First-principles data

Sn$_{2}$Pt$_{2}$S$_{7}$Se in Cm, no. 8 (+3% uniaxial strain along [100]) was studied in r2SCAN+D3(BJ), where its directionally averaged hole effective mass (harmonic mean) equals 1.117 m0, its elastic strain energy equals 1.001 meV per atom and its applied uniaxial stress (σ > 0 for tension) equals 0.535 GPa. Within r2SCAN meta-GGA, Y$_{2}$Zr$_{2}$O$_{7}$ in Fd$\bar{3}$m, no. 227 (-1.6% biaxial strain in the (001) plane) (remark: doubtful) is found to have a directionally averaged hole effective mass (harmonic mean) of 0.850 m0.